formula	space group	experiment	functional	theoretical smallest direct gap [eV]
SiC	R-3m	SiC (cubic, F-43m): smallest direct gap 6.0 eV (300 K)	GGA-PBE	2.060